Calculated properties

Task: estimate the PET-OMat-S (machine-learned potential) result for Pt₇MnSi₂ (I4/mmm) (-3% axial strain along [001] at fixed cross-section).
Answer: ΔE vs. the undeformed cell 13.45 meV per atom and uniaxial stress σ (positive in tension) -9.662 GPa

Q: What does GFN1-xTB (tight binding) give for Bi₃SbSe₂Te₄ (Pm) (+1% equibiaxial strain in (010))?
A: The ΔE vs. the undeformed cell is 1.485 meV per atom and the half-trace of the in-plane stress tensor (compression negative) is 0.754 GPa.